DFT results

Crystal  Space group  Method  Volume per atom [Å³/atom]
Ta2SiC  #166  HSE06  13.9